Calculated properties

monoclinic Cd5ZnTe3SSe2 [Cm, monoclinic] / DFT-PBEsol / polycrystalline transverse sound velocity 1.658 km/s / Debye temperature from elastic wave velocities 180.0 K